Relaxed structures from a DFT study of interstitial N near the interface of HfO2/SiO2 on Si(001) (model 2)

They can include metastable forms and reference structures, such as a clean host or a free molecule. Learned potentials proposed many of the starting structures, and made any amorphous part.

A periodic cell (H4Hf33NO130Si122, charge +3), relaxed in r2SCAN:
290
Lattice="10.8885 0 0 0 10.8885 0 -0.2638 -0.329 39.0348" pbc="T T T"
O 7.939 7.975 0.21
O 2.725 8.061 0.255
O 2.653 2.558 0.358
Si 9.009 9.17 0.524
Si 7.339 1.618 0.589
Si 1.641 6.879 0.561
Si 1.558 1.404 0.713
Si 8.962 3.437 0.675
Si 6.825 6.867 0.664
Si 3.834 9.184 0.702
Si 3.73 3.703 0.771
Si 10.765 8.014 1.73
Si 5.456 2.507 1.848
Si 10.75 2.531 1.939
Si 8.021 5.221 1.901
Si 2.664 10.712 2.029
Si 8.077 10.76 2.026
Si 2.604 5.307 2.06
Si 5.349 8.03 2.07
Si 9.45 6.628 3.179
Si 1.204 9.332 3.243
Si 4.079 1.194 3.29
Si 1.193 3.933 3.317
Si 6.68 3.909 3.306
Si 9.499 1.149 3.368
Si 4.005 6.626 3.385
Si 6.689 9.427 3.371
Si 2.648 2.566 4.63
Si 8.101 7.992 4.625
Si 8.08 2.55 4.664
Si 5.351 5.245 4.722
Si 10.749 5.307 4.675
Si 2.586 8.006 4.663
Si 10.824 10.673 4.716
Si 5.34 10.75 4.757
Si 1.306 1.187 6.007
Si 9.414 3.925 6.027
Si 1.247 6.642 6.026
Si 6.73 6.639 6.008
Si 9.432 9.334 6.043
Si 3.95 9.359 6.037
Si 6.727 1.218 6.057
Si 3.971 3.908 6.054
Si 5.361 2.57 7.426
Si 10.812 2.551 7.367
Si 2.611 5.289 7.407
Si 8.065 5.285 7.406
Si 5.34 7.987 7.38
Si 10.791 7.986 7.422
Si 2.62 10.725 7.422
Si 8.072 10.717 7.408
Si 4.002 1.19 8.748
Si 9.443 1.206 8.737
Si 1.256 3.919 8.746
Si 6.701 9.341 8.74
Si 6.718 3.942 8.783
Si 3.979 6.647 8.767
Si 9.423 6.63 8.765
Si 1.257 9.356 8.772
Si 2.648 2.569 10.096
Si 8.121 2.589 10.137
Si 10.77 5.261 10.128
Si 8.059 7.99 10.133
Si 5.349 10.706 10.107
Si 10.751 10.699 10.123
Si 5.344 5.298 10.15
Si 2.623 8.012 10.162
Si 1.255 1.198 11.377
Si 6.744 1.181 11.4
Si 4.001 3.91 11.484
Si 1.214 6.632 11.47
Si 6.713 6.648 11.514
Si 9.386 9.349 11.515
Si 4.005 9.383 11.511
Si 9.454 3.949 11.568
Si 2.575 -0.106 12.794
Si 0.005 2.525 12.84
Si 5.426 2.512 12.788
Si 2.591 5.281 12.81
Si 5.4 8.047 12.901
Si 10.727 7.955 12.886
Si 8.02 10.752 12.866
Si 8.036 5.304 12.955
Si 9.479 1.187 14.137
Si 3.955 1.265 14.11
Si 3.989 6.632 14.118
Si 1.243 9.377 14.113
Si 1.373 3.849 14.242
Si 6.711 3.828 14.262
Si 6.65 9.491 14.336
Si 9.332 6.702 14.377
Si 4.957 4.922 15.363
Si 10.531 4.931 15.414
Si 2.781 8.175 15.407
Si 3.392 3.134 15.478
Si 10.642 10.552 15.483
Si 8.356 2.657 15.579
Si 4.855 10.554 15.592
Si 8.264 8.474 15.745
O 9.411 3.857 15.903
O 3.854 9.302 15.913
O 9.518 9.48 16.028
H 0.403 0.302 16.657
O 0.452 5.33 16.734
O 2.041 7.48 16.661
H 5.268 5.281 16.774
O 5.02 0.424 17.018
O 8.019 1.886 16.959
O 3.784 2.727 17.03
O 7.535 8.329 17.203
Si 1.166 6.478 17.572
Si 4.628 1.699 17.969
O -0.023 7.333 18.232
Si 7.588 1.458 18.48
O 7.524 10.712 18.512
O 6.07 2.082 18.63
O 2.139 5.643 18.556
Si 7.559 9.102 18.653
O 3.853 7.482 19.107
O 3.562 1.506 19.19
O 8.899 8.642 19.427
O 4.202 10 19.443
O 6.318 8.512 19.532
O 8.647 2.026 19.556
Si 10.325 7.9 19.643
Si 3.066 6.209 19.744
Si 4.746 8.561 19.919
Si 3.623 0.342 20.29
O 4.196 5.199 20.254
O 0.577 8.769 20.31
O 10.454 3.818 20.575
O 9.934 6.601 20.596
Si 9.646 2.408 20.823
O 6.801 5.808 20.791
O 2.01 6.566 20.946
O 2.212 -0.129 20.976
O 10.729 1.162 21.012
Si 5.428 5.13 21.299
O 4.558 0.714 21.537
O 4.25 8.382 21.469
O 5.575 3.574 21.669
O 6.965 10.47 21.727
Hf 0.25 5.243 21.846
Hf 8.258 6.694 21.77
Hf 1.937 8.516 21.766
Si 1.001 0.546 21.947
O 8.76 2.455 22.189
O 9.104 8.642 22.239
Si 5.69 0.235 22.543
O 6.825 7.971 22.682
Si 7.708 9.372 22.678
O 0.651 10.021 22.715
O 5.087 5.769 22.813
O 9.218 5.431 22.87
O 1.669 1.573 22.953
O 0.56 7.369 23.006
O 0.013 3.691 23.058
O 2.036 5.033 23.153
O 6.105 1.506 23.473
Hf 5.421 3.529 23.605
O 2.916 8.204 23.567
Hf 4.918 7.726 23.652
O 5.404 10.004 23.719
Hf 9.13 3.333 23.927
Hf 1.629 3.192 24.133
Hf 10.352 8.879 24.063
O 8.17 10.086 24.059
O 3.694 2.801 24.305
O 7.208 3.996 24.276
Hf 1.951 6.568 24.499
O 8.931 7.74 25.018
Hf 6.704 0.372 25.235
O -0.124 2.415 25.22
O 3.818 6.532 25.194
O 8.272 1.862 25.284
O 6.141 7.514 25.322
O 0.637 5.225 25.373
O 0.085 10.259 25.444
O 0.641 7.829 25.649
O 5.227 4.35 25.864
O 9.101 4.471 25.938
Hf 9.955 6.341 26.139
O 5.838 1.924 26.156
O 2.054 3.33 26.158
Hf 9.816 0.833 26.294
Hf 3.937 2.71 26.389
Hf 7.179 3.576 26.383
Hf 7.485 8.549 26.504
O 5.728 10.022 26.476
O 8.229 10.469 26.555
Hf 5.168 6.269 26.758
Hf 0.22 3.711 27.021
O 3.344 0.925 27.245
Hf 1.202 9.416 27.166
O 3.103 8.748 27.255
O 6.864 5.219 27.532
O 8.945 7.529 27.53
O 9.734 2.312 27.705
O 0.065 0.046 27.91
O -0.18 5.546 27.883
O 6.24 7.756 27.895
Hf 4.501 10.084 28.141
O 7.246 2.769 28.298
O 3.893 3.451 28.3
O 3.822 6.162 28.253
O 1.103 2.721 28.543
O 0.737 8.004 28.495
Hf 2.877 1.849 29.121
O 6.486 10.092 29.112
O 2.323 10.037 29.206
Hf 9.935 7.083 29.309
Hf 2.717 7.681 29.263
O 4.592 0.805 29.459
Hf 10.52 1.38 29.451
Hf 7.188 4.481 29.48
Hf 6.583 1.253 29.556
O 8.612 0.797 29.741
O 4.439 8.592 29.687
O 8.907 5.381 29.775
Hf 6.368 8.088 29.941
Hf 4.137 4.754 29.959
O 5.943 5.994 29.973
O 5.668 3.196 30.244
O 8.523 8.367 30.153
O 1.525 1.224 30.5
O 2.737 6.016 30.532
O 2.896 3.265 30.751
O 10.518 10.403 30.775
O -0.132 6.389 31.016
O 10.53 2.813 31.077
O 1.806 8.196 31.084
Hf 1.617 10.156 31.157
Hf 8.54 10.251 31.218
O 7.864 3.786 31.403
O 6.886 1.117 31.516
Hf 9.752 4.679 31.589
O 6.731 9.269 31.726
Hf 1.449 2.692 32.028
O 4.965 4.735 32.112
O 3.391 10.242 32.137
Hf 6.237 2.949 32.269
Hf 1.584 6.503 32.254
O 0.865 4.547 32.518
O 5.54 7.319 32.479
O 4.003 2.197 32.808
O 1.145 0.685 32.915
N 4.864 1.349 33.131
Si 4.79 5.994 33.122
Si 6.264 8.617 33.136
O 8.896 10.336 33.198
O 9.039 5.347 33.294
O 3.248 6.326 33.353
Si 4.095 -0.281 33.492
O 0.591 7.572 33.595
O 5.23 9.585 33.956
O 7.515 8.362 34.132
O 6.528 3.324 34.182
Si 1.609 0.864 34.444
O 1.609 2.553 34.434
O 5.637 5.788 34.481
Si 8.612 9.518 34.563
O 3.071 0.183 34.668
Si 9.267 5.129 34.862
O 10.209 3.793 35.032
Si 0.054 7.626 35.094
Si 6.409 4.558 35.195
O 9.959 8.909 35.237
Si 0.819 3.535 35.547
O 10.051 6.351 35.545
O 0.662 0.379 35.645
O 7.892 4.959 35.691
O 1.668 4.868 35.761
O 7.919 10.384 35.778
O 1.351 7.532 36.108
O 5.492 4.256 36.494
Si 1.942 6.152 36.725
O 0.733 2.646 36.901
O 3.555 6.187 36.942
Si 0.191 1.121 37.012
O 9.48 1.096 37.145
Si 8.324 -0.037 37.262
Si 4.683 5.178 37.53
O 7.078 0.638 38.091
O 1.153 5.857 38.14
O 8.961 9.627 38.15
O 0.827 0.424 38.326
H 9.082 3.527 38.338
O 5.752 6.042 38.389
O 3.928 4.101 38.456
H 4.197 9.445 38.529

A periodic cell (H4Hf33NO130Si122, net moment 1 μB), relaxed in r2SCAN:
290
Lattice="10.8885 0 0 0 10.8885 0 -0.2638 -0.329 39.0348" pbc="T T T"
O 7.921 7.941 0.209
O 2.714 8.038 0.267
O 2.64 2.526 0.368
Si 7.322 1.59 0.638
Si 1.623 6.865 0.609
Si 8.991 9.134 0.562
Si 8.943 3.401 0.72
Si 6.808 6.839 0.694
Si 3.819 9.158 0.749
Si 1.547 1.377 0.759
Si 3.715 3.671 0.803
Si 10.748 7.992 1.745
Si 5.437 2.49 1.861
Si 8.002 5.198 1.917
Si 10.742 2.499 1.963
Si 8.066 10.725 2.043
Si 2.593 5.279 2.072
Si 5.341 8 2.09
Si 2.649 10.69 2.06
Si 9.435 6.604 3.207
Si 4.069 1.174 3.324
Si 1.179 3.91 3.347
Si 6.668 3.882 3.331
Si 1.191 9.303 3.274
Si 9.49 1.116 3.394
Si 3.995 6.596 3.41
Si 6.673 9.403 3.405
Si 2.637 2.546 4.64
Si 8.088 7.973 4.634
Si 8.071 2.521 4.669
Si 5.34 5.221 4.735
Si 10.737 5.283 4.686
Si 2.577 7.975 4.671
Si 10.815 10.648 4.734
Si 5.325 10.725 4.772
Si 1.301 1.164 6.026
Si 9.402 3.897 6.044
Si 1.239 6.617 6.044
Si 6.722 6.616 6.025
Si 6.718 1.194 6.074
Si 3.962 3.884 6.075
Si 3.936 9.332 6.058
Si 9.422 9.309 6.064
Si 5.356 2.545 7.429
Si 10.804 2.529 7.368
Si 2.602 5.267 7.411
Si 8.055 5.261 7.408
Si 5.331 7.963 7.382
Si 10.787 7.963 7.423
Si 2.612 10.702 7.428
Si 8.061 10.696 7.411
Si 9.436 1.182 8.748
Si 3.996 1.168 8.759
Si 1.25 3.894 8.756
Si 6.708 3.921 8.796
Si 3.971 6.624 8.779
Si 9.418 6.607 8.771
Si 1.246 9.335 8.785
Si 6.692 9.318 8.751
Si 2.642 2.546 10.09
Si 8.118 2.572 10.131
Si 10.763 5.24 10.121
Si 5.334 5.274 10.15
Si 8.057 7.967 10.122
Si 5.343 10.683 10.103
Si 10.74 10.676 10.119
Si 2.62 7.994 10.158
Si 1.248 1.173 11.378
Si 6.744 1.16 11.399
Si 3.993 3.884 11.493
Si 1.21 6.609 11.469
Si 6.713 6.626 11.512
Si 9.38 9.322 11.521
Si 4.002 9.364 11.519
Si 9.453 3.929 11.572
Si 0.004 2.509 12.821
Si 5.424 2.485 12.772
Si 2.585 5.261 12.801
Si 8.019 10.73 12.85
Si 2.571 10.763 12.776
Si 8.032 5.283 12.941
Si 10.725 7.933 12.874
Si 5.407 8.027 12.882
Si 3.95 1.245 14.108
Si 9.475 1.173 14.127
Si 3.989 6.618 14.104
Si 1.244 9.352 14.109
Si 1.351 3.844 14.246
Si 6.705 3.803 14.253
Si 6.649 9.476 14.336
Si 9.329 6.681 14.377
Si 4.94 4.893 15.333
Si 3.37 3.114 15.442
Si 10.519 4.919 15.4
Si 2.795 8.163 15.377
Si 8.356 2.648 15.55
Si 10.636 10.532 15.455
Si 4.86 10.537 15.56
Si 8.266 8.457 15.709
O 9.402 3.847 15.92
O 3.857 9.288 15.924
O 9.515 9.465 16.034
H 0.4 0.282 16.632
O 2.075 7.448 16.648
O 0.422 5.321 16.747
H 5.242 5.243 16.751
O 8.029 1.876 16.948
O 5.039 0.399 17.008
O 3.782 2.713 17.011
O 7.548 8.31 17.194
Si 1.174 6.467 17.54
Si 4.635 1.685 17.926
O 0.011 7.359 18.216
Si 7.593 1.451 18.453
O 7.548 10.703 18.519
O 6.072 2.065 18.619
O 2.125 5.631 18.559
Si 7.569 9.091 18.623
O 3.873 7.456 19.095
O 3.575 1.496 19.167
O 8.89 8.612 19.437
O 4.181 9.976 19.429
O 6.325 8.517 19.523
O 8.642 2.023 19.555
Si 10.341 7.907 19.616
Si 3.065 6.198 19.727
Si 4.754 8.549 19.899
Si 3.634 0.338 20.263
O 4.182 5.184 20.264
O 0.572 8.788 20.309
O 10.46 3.811 20.572
O 9.963 6.6 20.57
Si 9.646 2.401 20.809
O 6.793 5.812 20.775
O 2.016 6.58 20.933
O 2.225 -0.12 20.974
O 10.737 1.159 21.001
Si 5.426 5.13 21.294
O 4.579 0.704 21.506
O 4.261 8.374 21.453
O 5.589 3.577 21.671
Hf 8.27 6.712 21.716
Hf 1.947 8.523 21.745
O 6.99 10.477 21.725
Hf 0.253 5.25 21.826
Si 1.013 0.556 21.938
O 8.778 2.447 22.19
O 9.119 8.651 22.243
Si 5.702 0.234 22.526
O 6.834 7.97 22.655
Si 7.718 9.369 22.675
O 0.666 10.034 22.714
O 9.213 5.449 22.825
O 5.09 5.772 22.807
O 1.669 1.594 22.941
O 0.572 7.379 22.989
O 0.014 3.715 23.062
O 2.046 5.043 23.132
O 6.11 1.505 23.457
O 2.922 8.218 23.548
Hf 5.435 3.536 23.608
Hf 4.925 7.739 23.631
O 5.401 10 23.692
Hf 9.139 3.332 23.926
Hf 1.637 3.213 24.127
Hf 10.376 8.885 24.061
O 8.152 10.069 24.072
O 3.699 2.819 24.291
O 7.228 4.002 24.263
Hf 1.96 6.58 24.48
O 8.951 7.74 25.001
Hf 6.716 0.393 25.228
O -0.109 2.423 25.221
O 3.821 6.556 25.184
O 8.289 1.871 25.28
O 0.65 5.233 25.349
O 6.149 7.534 25.294
O 0.088 10.27 25.447
O 0.657 7.838 25.626
O 5.243 4.388 25.831
O 9.11 4.491 25.923
O 5.849 1.966 26.109
O 2.07 3.363 26.144
Hf 9.982 6.352 26.138
Hf 9.83 0.847 26.32
Hf 3.95 2.744 26.387
Hf 7.188 3.607 26.382
Hf 7.516 8.563 26.463
O 5.736 10.056 26.458
O 8.242 10.484 26.553
Hf 5.173 6.302 26.751
Hf 0.232 3.716 27.019
O 3.375 0.975 27.248
O 3.126 8.802 27.23
Hf 1.22 9.445 27.185
O 6.861 5.247 27.521
O 8.962 7.54 27.512
O 9.741 2.341 27.71
O 0.079 0.069 27.916
O -0.156 5.548 27.869
O 6.269 7.787 27.851
Hf 4.508 10.138 28.133
O 7.234 2.796 28.287
O 3.947 3.519 28.266
O 3.838 6.221 28.256
O 1.128 2.7 28.505
O 0.751 8.001 28.466
Hf 2.917 1.941 29.145
O 6.504 10.145 29.085
O 2.319 10.017 29.204
Hf 9.953 7.11 29.314
Hf 2.73 7.759 29.294
O 4.605 0.843 29.46
Hf 10.548 1.413 29.495
Hf 7.206 4.51 29.484
Hf 6.602 1.29 29.586
O 8.626 0.836 29.72
O 4.481 8.641 29.665
O 8.926 5.407 29.75
Hf 6.42 8.141 29.888
Hf 4.161 4.825 29.959
O 5.999 6.059 29.984
O 8.574 8.423 30.116
O 5.669 3.237 30.251
O 1.608 1.257 30.53
O 2.852 3.405 30.641
O 2.828 6.13 30.584
O 10.514 10.491 30.785
O -0.106 6.374 30.993
O 10.575 2.823 31.069
O 1.742 8.233 31.079
Hf 1.617 10.201 31.213
Hf 8.541 10.318 31.246
O 7.901 3.775 31.342
O 6.933 1.134 31.547
Hf 9.786 4.658 31.573
O 6.772 9.229 31.687
Hf 1.57 2.722 32.096
O 4.994 4.778 32.121
O 3.378 10.228 32.139
Hf 6.244 2.978 32.277
Hf 1.582 6.523 32.269
O 0.882 4.566 32.523
O 5.408 7.423 32.591
O 1.09 0.656 32.939
N 4.6 1.604 32.919
O 3.475 2.314 32.923
Si 6.226 8.714 33.134
Si 4.758 6.021 33.162
O 8.871 10.352 33.22
O 9.042 5.289 33.284
Si 4.12 -0.052 33.4
O 3.201 6.263 33.401
O 0.581 7.591 33.596
O 5.337 9.877 33.847
O 7.462 8.398 34.136
O 6.537 3.33 34.184
Si 1.598 0.861 34.46
O 1.468 2.541 34.477
O 5.615 5.782 34.501
O 3.084 0.233 34.635
Si 8.578 9.529 34.589
Si 9.231 5.123 34.87
O 10.133 3.785 35.116
Si 0.038 7.629 35.098
Si 6.378 4.551 35.216
O 9.936 8.909 35.229
O 10.014 6.363 35.514
Si 0.744 3.512 35.616
O 0.7 0.337 35.691
O 7.852 4.994 35.694
O 1.599 4.846 35.804
O 7.896 10.374 35.813
O 1.324 7.508 36.115
O 5.462 4.236 36.505
Si 1.905 6.13 36.763
O 0.695 2.613 36.959
O 3.522 6.149 36.95
Si 0.196 1.07 37.054
O 9.484 1.045 37.155
Si 8.313 -0.066 37.307
Si 4.654 5.148 37.562
O 7.073 0.623 38.122
O 1.117 5.856 38.171
O 8.945 9.587 38.172
O 0.823 0.378 38.368
H 9.054 3.47 38.372
O 5.726 6.013 38.409
O 3.901 4.062 38.468
H 4.182 9.427 38.577

A periodic cell (H4Hf33NO130Si122, charge -1), relaxed in r2SCAN:
290
Lattice="10.8885 0 0 0 10.8885 0 -0.2638 -0.329 39.0348" pbc="T T T"
O 7.952 7.981 0.203
O 2.666 2.58 0.349
O 2.74 8.089 0.272
Si 9.023 9.177 0.539
Si 7.359 1.625 0.605
Si 1.652 6.909 0.59
Si 1.568 1.432 0.72
Si 8.974 3.442 0.694
Si 6.833 6.879 0.668
Si 3.85 9.207 0.735
Si 3.749 3.721 0.77
Si 10.777 8.033 1.728
Si 5.468 2.529 1.83
Si 10.769 2.544 1.944
Si 8.029 5.238 1.893
Si 2.671 10.743 2.031
Si 8.098 10.766 2.023
Si 2.624 5.32 2.051
Si 5.371 8.042 2.074
Si 9.461 6.644 3.188
Si 4.096 1.219 3.299
Si 6.695 3.92 3.307
Si 1.209 3.953 3.328
Si 1.22 9.349 3.253
Si 9.518 1.158 3.375
Si 4.023 6.638 3.392
Si 6.704 9.445 3.386
Si 2.665 2.587 4.622
Si 8.115 8.012 4.618
Si 8.097 2.561 4.651
Si 5.368 5.259 4.715
Si 10.764 5.323 4.668
Si 2.604 8.018 4.653
Si 10.843 10.689 4.716
Si 5.35 10.766 4.751
Si 1.328 1.204 6.01
Si 9.429 3.937 6.028
Si 1.265 6.658 6.028
Si 6.749 6.654 6.009
Si 9.449 9.348 6.048
Si 3.963 9.372 6.041
Si 6.743 1.232 6.057
Si 3.989 3.923 6.059
Si 5.381 2.583 7.415
Si 10.829 2.566 7.354
Si 2.627 5.305 7.396
Si 8.081 5.298 7.395
Si 5.356 8.001 7.367
Si 10.811 8 7.41
Si 2.638 10.74 7.414
Si 8.086 10.733 7.396
Si 4.021 1.204 8.748
Si 9.461 1.218 8.735
Si 1.275 3.931 8.744
Si 6.717 9.354 8.739
Si 6.734 3.958 8.783
Si 9.442 6.644 8.761
Si 3.996 6.66 8.766
Si 1.272 9.371 8.772
Si 2.666 2.581 10.08
Si 8.141 2.607 10.12
Si 5.358 5.309 10.139
Si 10.787 5.275 10.111
Si 2.643 8.029 10.148
Si 8.079 8.002 10.115
Si 5.367 10.717 10.094
Si 10.763 10.709 10.107
Si 1.271 1.205 11.367
Si 6.767 1.195 11.391
Si 4.018 3.919 11.485
Si 1.234 6.643 11.461
Si 6.734 6.66 11.508
Si 4.025 9.396 11.511
Si 9.403 9.357 11.513
Si 9.476 3.963 11.563
Si 2.594 -0.093 12.768
Si 0.025 2.539 12.811
Si 5.447 2.519 12.767
Si 2.608 5.292 12.795
Si 8.04 10.764 12.844
Si 8.056 5.316 12.937
Si 10.746 7.965 12.868
Si 5.423 8.057 12.882
Si 9.495 1.208 14.123
Si 3.974 1.275 14.102
Si 4.004 6.647 14.109
Si 1.267 9.384 14.101
Si 1.374 3.87 14.235
Si 6.729 3.835 14.251
Si 6.67 9.507 14.331
Si 9.353 6.713 14.375
Si 4.96 4.919 15.333
Si 3.391 3.138 15.444
Si 10.55 4.95 15.395
Si 2.805 8.192 15.386
Si 10.657 10.563 15.446
Si 8.38 2.681 15.556
Si 4.879 10.567 15.559
Si 8.284 8.488 15.71
O 9.428 3.882 15.914
O 3.876 9.317 15.912
O 9.538 9.495 16.02
H 0.422 0.313 16.621
O 0.478 5.345 16.723
H 5.265 5.27 16.749
O 2.071 7.5 16.657
O 8.052 1.909 16.949
O 5.05 0.43 17.001
O 3.793 2.734 17.009
O 7.558 8.347 17.183
Si 1.196 6.49 17.554
Si 4.648 1.709 17.935
O 0.01 7.339 18.233
O 7.554 -0.156 18.504
Si 7.611 1.48 18.46
O 2.168 5.656 18.549
O 6.089 2.098 18.608
Si 7.584 9.12 18.626
O 3.89 7.485 19.093
O 3.593 1.519 19.174
O 8.922 8.656 19.404
O 4.207 10.008 19.425
O 6.34 8.538 19.513
O 8.655 2.05 19.557
Si 10.346 7.911 19.635
Si 3.091 6.225 19.738
Si 4.767 8.577 19.906
Si 3.642 0.356 20.274
O 4.214 5.217 20.267
O 0.593 8.789 20.302
O 10.467 3.84 20.573
O 9.948 6.614 20.588
Si 9.656 2.433 20.827
O 6.815 5.808 20.817
O 2.032 6.593 20.932
O 2.225 -0.097 20.96
O 10.738 1.182 21.003
Si 5.434 5.146 21.333
O 4.581 0.713 21.522
O 4.27 8.404 21.453
O 5.556 3.592 21.71
O 6.982 10.473 21.704
Hf 8.28 6.711 21.777
Hf 1.95 8.535 21.767
Si 1.016 0.572 21.94
Hf 0.268 5.263 21.86
O 8.777 2.483 22.194
O 9.132 8.651 22.215
Si 5.715 0.238 22.532
O 6.855 7.992 22.686
Si 7.747 9.391 22.66
O 0.671 10.045 22.705
O 5.093 5.81 22.824
O 1.677 1.604 22.939
O 9.248 5.46 22.877
O 0.584 7.394 22.989
O 0.029 3.704 23.055
O 2.053 5.056 23.14
O 6.137 1.507 23.455
O 2.939 8.237 23.559
Hf 5.428 3.506 23.656
Hf 4.943 7.743 23.668
O 5.432 10.011 23.708
Hf 9.155 3.349 23.954
O 8.229 10.139 24.01
Hf 1.653 3.223 24.142
Hf 10.373 8.916 24.093
O 3.695 2.764 24.306
O 7.231 4.003 24.268
Hf 1.962 6.6 24.499
O 8.95 7.778 25.01
Hf 6.745 0.38 25.23
O -0.089 2.441 25.231
O 3.829 6.558 25.182
O 8.302 1.877 25.282
O 0.649 5.248 25.341
O 6.162 7.515 25.324
O 0.124 10.3 25.452
O 0.66 7.857 25.624
O 5.226 4.34 25.837
O 9.111 4.512 25.923
O 5.859 1.935 26.117
O 2.093 3.397 26.148
Hf 9.978 6.371 26.136
Hf 9.84 0.859 26.325
Hf 3.921 2.634 26.43
Hf 7.186 3.608 26.395
Hf 7.458 8.549 26.546
O 5.758 10.023 26.458
O 8.255 10.464 26.523
Hf 5.158 6.244 26.772
Hf 0.267 3.738 27.047
O 3.283 0.844 27.141
Hf 1.281 9.527 27.218
O 3.126 8.683 27.3
O 6.85 5.23 27.524
O 8.929 7.518 27.515
O 9.754 2.379 27.694
O 0.086 0.105 27.907
O -0.116 5.594 27.866
O 6.181 7.753 27.9
O 3.794 6.068 28.219
Hf 4.544 10.017 28.16
O 7.262 2.787 28.282
O 3.894 3.337 28.31
O 1.152 2.696 28.517
O 0.747 8.097 28.501
O 6.47 10.02 29.12
O 2.379 10.254 29.148
Hf 2.827 1.674 29.155
Hf 2.715 7.576 29.234
O 4.671 0.819 29.301
Hf 9.922 7.131 29.314
O 8.625 0.662 29.511
Hf 6.642 1.242 29.519
Hf 10.48 1.427 29.494
Hf 7.177 4.464 29.535
O 8.897 5.412 29.715
O 4.396 8.534 29.697
Hf 4.099 4.604 29.982
O 5.89 5.941 29.97
Hf 6.338 8.034 29.998
O 8.481 8.341 30.124
O 5.694 3.111 30.257
O 1.428 1.227 30.542
O 2.68 5.918 30.479
O 2.945 3.118 30.758
O 10.482 10.412 30.775
O 10.397 2.844 31.013
O -0.185 6.476 31.017
O 1.86 8.203 31.03
Hf 1.616 10.178 31.217
Hf 8.508 10.283 31.196
O 7.137 1.111 31.432
O 7.822 3.845 31.401
Hf 9.7 4.709 31.566
O 6.725 9.254 31.689
O 3.413 10.427 31.999
Hf 1.433 2.696 32.095
O 4.924 4.633 32.119
Hf 1.561 6.506 32.22
Hf 6.172 2.803 32.324
O 0.777 4.593 32.423
O 5.572 7.279 32.404
O 1.097 0.548 32.93
O 5.012 1.355 33.005
Si 4.783 5.956 33.061
Si 6.21 8.633 33.102
O 8.843 10.334 33.186
Si 4.228 0 33.309
O 9.031 5.384 33.297
O 3.255 6.356 33.258
O 2.751 2.993 33.602
O 0.619 7.593 33.587
O 5.17 9.637 33.797
O 7.449 8.373 34.122
O 6.617 3.365 34.163
Si 1.676 0.812 34.422
N 1.599 2.562 34.392
O 5.606 5.792 34.436
O 3.161 0.214 34.549
Si 8.562 9.519 34.547
Si 9.246 5.181 34.868
O 10.166 3.849 35.1
Si 0.056 7.665 35.078
Si 6.409 4.588 35.164
O 9.937 8.931 35.193
O 10.046 6.403 35.537
Si 0.802 3.579 35.555
O 0.756 0.342 35.671
O 7.861 5.064 35.693
O 1.636 4.924 35.784
O 7.891 10.361 35.793
O 1.34 7.58 36.114
O 5.489 4.297 36.469
Si 1.93 6.199 36.74
O 0.703 2.662 36.901
Si 0.228 1.115 36.992
O 3.547 6.219 36.952
O 9.51 1.063 37.094
Si 8.342 -0.044 37.259
Si 4.683 5.202 37.52
O 7.114 0.653 38.1
O 1.148 5.91 38.158
O 8.979 9.626 38.155
O 0.833 0.445 38.339
H 9.095 3.509 38.35
O 3.94 4.118 38.447
O 5.752 6.061 38.39
H 4.217 9.469 38.562
